First-principles data

* non-crystalline In-Zn oxide of metal composition In:Zn = 2:1, Zn atom (bonded to 4 O; 3.73 Å from the defect) at an O vacancy holding one H (charge -1; as H on metal; the missing O was bonded to 3 In; nearest metals In at 1.8 Å, In at 2.0 Å, In at 3.0 Å, In at 3.5 Å and Zn at 3.5 Å): DFT-r2SCAN (remark: not checked against measurements; a learned potential made the glass; it may ionize in a larger cell; metals trap two of the electrons, and in HSE06 such forms are almost never as stable as charge +1; includes a lasting rearrangement of the glass; without the cell's charged background, about 0.2 eV higher per unit of positive charge; with the core hole its sign may differ) initial-state Zn 1s binding-energy shift (relative to its element's mean in the defect-free film) -0.04 eV, initial-state Zn 1s binding-energy shift (relative to the same atom without the defect) -0.35 eV
* non-crystalline Ga-Zn oxide of metal composition Ga:Zn = 1:5, Zn atom (with a share of the trapped electrons; neighbours O at 2.00, 2.05 and 2.12 Å; nearest metal Zn at 2.61 Å; 1.41 Å from the defect) at an O vacancy (charge 0; the missing O was bonded to 1 Ga and 3 Zn; nearest metals Zn at 1.4 Å, Zn at 1.8 Å, Zn at 1.9 Å, Ga at 3.0 Å and Zn at 3.4 Å): DFT-r2SCAN (remark: not checked against measurements; a learned potential made the glass; includes a lasting rearrangement of the glass; with the core hole its sign may differ) initial-state Zn 1s binding-energy shift (relative to its element's mean in the defect-free film) 0.47 eV, initial-state Zn 1s binding-energy shift (relative to the same atom without the defect) 0.45 eV
* amorphous Ga-Zn oxide (Ga:Zn = 1:1), Zn atom (bonded to 4 O; 2.50 Å from the defect) at interstitial H (charge +1; as a hydroxyl; nearest metals Ga at 2.4 Å, Zn at 2.5 Å, Ga at 2.6 Å, Zn at 3.1 Å and Zn at 3.1 Å): DFT-r2SCAN (remark: not checked against measurements; a learned potential made the glass; includes a lasting rearrangement of the glass; without the cell's charged background, about 0.2 eV higher per unit of positive charge; with the core hole its sign may differ) initial-state Zn 1s binding-energy shift (relative to its element's mean in the defect-free film) 0.10 eV, initial-state Zn 1s binding-energy shift (relative to the same atom without the defect) 0.08 eV
* a-In–Ga–Zn–O with cation ratio In:Ga:Zn = 1:1:4, Zn atom (neighbours O at 1.85, 1.86 and 2.01 Å; nearest metal Zn at 2.86 Å; 2.15 Å from the defect) at an O vacancy (charge +2; the missing O was bonded to 1 In and 3 Zn; nearest metals Zn at 1.8 Å, Zn at 2.0 Å, Zn at 2.2 Å, In at 2.4 Å and Ga at 3.5 Å): DFT-r2SCAN (remark: not checked against measurements; a learned potential made the glass; without the cell's charged background, about 0.2 eV higher per unit of positive charge; with the core hole its sign may differ) initial-state Zn 1s binding-energy shift (relative to its element's mean in the defect-free film) 0.94 eV, initial-state Zn 1s binding-energy shift (relative to the same atom without the defect) 1.30 eV
* amorphous In-Zn oxide (In:Zn = 1:3), Zn atom (with a share of the trapped electrons; neighbours O at 1.93 and 2.05 Å; nearest metal Zn at 2.58 Å; 1.93 Å from the defect) at an O vacancy holding one H (charge -1; as H on metal; the missing O was bonded to 2 In and 2 Zn; nearest metals Zn at 1.9 Å, In at 1.9 Å, Zn at 2.1 Å, In at 2.4 Å and Zn at 2.7 Å): DFT-r2SCAN (remark: not checked against measurements; a learned potential made the glass; it may ionize in a larger cell; metals trap two of the electrons, and in HSE06 such forms are almost never as stable as charge +1; without the cell's charged background, about 0.2 eV higher per unit of positive charge; with the core hole its sign may differ) initial-state Zn 1s binding-energy shift (relative to its element's mean in the defect-free film) 1.18 eV, initial-state Zn 1s binding-energy shift (relative to the same atom without the defect) -0.03 eV
* amorphous In-Ga-Zn oxide (In:Ga:Zn = 3:1:2), Zn atom (bonded to 5 O; 3.76 Å from the defect) at an O vacancy with one H 4.0 Å away (charge -1; as H on metal; the missing O was bonded to 2 In and 2 Zn; the metals nearest to the vacant site are In at 1.3 Å, In at 1.7 Å, In at 2.8 Å, Zn at 3.8 Å and Ga at 3.8 Å): DFT-r2SCAN (remark: not checked against measurements; a learned potential made the glass; metals trap two of the electrons, and in HSE06 such forms are almost never as stable as charge +1; without the cell's charged background, about 0.2 eV higher per unit of positive charge; with the core hole its sign may differ) initial-state Zn 1s binding-energy shift (relative to its element's mean in the defect-free film) -0.59 eV, initial-state Zn 1s binding-energy shift (relative to the same atom without the defect) -0.15 eV
* a-In–Ga–Zn–O with cation ratio In:Ga:Zn = 3:2:1, Zn atom (with a share of the trapped electrons; neighbours O at 1.91, 1.97 and 2.06 Å; nearest metal Ga at 2.52 Å; 2.91 Å from the defect) at interstitial H (charge -1; as a hydroxyl; nearest metals Ga at 2.4 Å, In at 2.8 Å, Zn at 2.9 Å, Zn at 3.0 Å and Ga at 3.6 Å): DFT-r2SCAN (remark: not checked against measurements; a learned potential made the glass; it may ionize in a larger cell; metals trap two of the electrons, and in HSE06 such forms are almost never as stable as charge +1; includes a lasting rearrangement of the glass; without the cell's charged background, about 0.2 eV higher per unit of positive charge; with the core hole its sign may differ) initial-state Zn 1s binding-energy shift (relative to its element's mean in the defect-free film) 0.46 eV, initial-state Zn 1s binding-energy shift (relative to the same atom without the defect) 0.25 eV
* InGaZnO₄ (amorphous, low density, 5.53 g/cm³), Zn atom (bonded to 4 O; 3.26 Å from the defect) at an O vacancy (charge +2; the missing O was bonded to 1 In, 1 Ga and 2 Zn; nearest metals Zn at 1.5 Å, Ga at 2.3 Å, In at 2.4 Å, Ga at 3.2 Å and Zn at 3.3 Å): DFT-r2SCAN (remark: not checked against measurements; a learned potential made the glass; without the cell's charged background, about 0.2 eV higher per unit of positive charge; with the core hole its sign may differ) initial-state Zn 1s binding-energy shift (relative to its element's mean in the defect-free film) -0.46 eV, initial-state Zn 1s binding-energy shift (relative to the same atom without the defect) 0.04 eV
* amorphous In-Ga-Zn oxide (In:Ga:Zn = 2:1:3), Zn atom (bonded to 5 O; 3.17 Å from the defect) at interstitial H (charge -1; as H on metal; nearest metals Ga at 1.6 Å, In at 1.9 Å, Zn at 2.7 Å, Zn at 3.0 Å and Ga at 3.2 Å): DFT-r2SCAN (remark: not checked against measurements; a learned potential made the glass; usually not the lowest form at this charge; without the cell's charged background, about 0.2 eV higher per unit of positive charge; with the core hole its sign may differ) initial-state Zn 1s binding-energy shift (relative to its element's mean in the defect-free film) -0.60 eV, initial-state Zn 1s binding-energy shift (relative to the same atom without the defect) -0.02 eV
* a-In–Ga–Zn–O with cation ratio In:Ga:Zn = 5:1:6, Zn atom (bonded to 4 O; 3.94 Å from the defect) at an O vacancy holding one H (charge -1; as H on metal; the missing O was bonded to 4 In; nearest metals In at 1.5 Å, In at 2.1 Å, In at 2.2 Å, In at 2.5 Å and Zn at 3.7 Å): DFT-r2SCAN (remark: not checked against measurements; a learned potential made the glass; it may ionize in a larger cell; metals trap two of the electrons, and in HSE06 such forms are almost never as stable as charge +1; without the cell's charged background, about 0.2 eV higher per unit of positive charge; with the core hole its sign may differ) initial-state Zn 1s binding-energy shift (relative to its element's mean in the defect-free film) -0.11 eV, initial-state Zn 1s binding-energy shift (relative to the same atom without the defect) -0.09 eV
* a-In–Ga–Zn–O with cation ratio In:Ga:Zn = 2:3:1, Zn atom (bonded to 4 O; 2.28 Å from the defect) at interstitial H (charge -1; as a hydroxyl; nearest metals Zn at 2.3 Å, Zn at 2.4 Å, Ga at 2.5 Å, Ga at 2.6 Å and Zn at 2.7 Å): DFT-r2SCAN (remark: not checked against measurements; a learned potential made the glass; metals trap two of the electrons, and in HSE06 such forms are almost never as stable as charge +1; without the cell's charged background, about 0.2 eV higher per unit of positive charge; with the core hole its sign may differ) initial-state Zn 1s binding-energy shift (relative to its element's mean in the defect-free film) -0.07 eV, initial-state Zn 1s binding-energy shift (relative to the same atom without the defect) 0.07 eV
* non-crystalline In-Zn oxide of metal composition In:Zn = 1:1, Zn atom (bonded to 4 O; 3.42 Å from the defect) at an O vacancy holding two H (charge 0; as two H on metals; the missing O was bonded to 3 In; nearest metals In at 1.9 Å, In at 2.3 Å, In at 2.4 Å, Zn at 3.2 Å and Zn at 3.3 Å): DFT-r2SCAN (remark: not checked against measurements; a learned potential made the glass; includes a lasting rearrangement of the glass; with the core hole its sign may differ) initial-state Zn 1s binding-energy shift (relative to its element's mean in the defect-free film) -0.10 eV, initial-state Zn 1s binding-energy shift (relative to the same atom without the defect) -0.23 eV
* non-crystalline In-Zn oxide of metal composition In:Zn = 1:5, Zn atom (bonded to 4 O; 3.65 Å from the defect) at an O vacancy holding two H (charge +2; as one H on metal and a hydroxyl; the missing O was bonded to 4 Zn; nearest metals Zn at 1.7 Å, Zn at 2.0 Å, Zn at 2.2 Å, Zn at 2.6 Å and In at 3.1 Å): DFT-r2SCAN (remark: not checked against measurements; a learned potential made the glass; includes a lasting rearrangement of the glass; without the cell's charged background, about 0.2 eV higher per unit of positive charge; with the core hole its sign may differ) initial-state Zn 1s binding-energy shift (relative to its element's mean in the defect-free film) -0.02 eV, initial-state Zn 1s binding-energy shift (relative to the same atom without the defect) 0.14 eV
* non-crystalline Ga-Zn oxide of metal composition Ga:Zn = 2:1, Zn atom (bonded to 3 O; to 4 O without the defect; 2.44 Å from the defect) at an O vacancy holding one H (charge +1; as H on metal; the missing O was bonded to 2 Ga and 1 Zn; nearest metals Ga at 2.1 Å, Zn at 2.4 Å, Ga at 2.5 Å, Ga at 2.6 Å and Zn at 3.2 Å): DFT-r2SCAN (remark: not checked against measurements; a learned potential made the glass; without the cell's charged background, about 0.2 eV higher per unit of positive charge; with the core hole its sign may differ) initial-state Zn 1s binding-energy shift (relative to its element's mean in the defect-free film) 1.02 eV, initial-state Zn 1s binding-energy shift (relative to the same atom without the defect) 1.13 eV
* a-In–Ga–Zn–O with cation ratio In:Ga:Zn = 1:2:1, Zn atom (bonded to 4 O; 3.52 Å from the defect) at an O vacancy (charge 0; the missing O was bonded to 2 Ga and 2 Zn; nearest metals Ga at 1.3 Å, Zn at 1.8 Å, Zn at 2.0 Å, Ga at 2.4 Å and Ga at 3.2 Å): DFT-r2SCAN (remark: not checked against measurements; a learned potential made the glass; includes a lasting rearrangement of the glass; with the core hole its sign may differ) initial-state Zn 1s binding-energy shift (relative to its element's mean in the defect-free film) 0.02 eV, initial-state Zn 1s binding-energy shift (relative to the same atom without the defect) 0.01 eV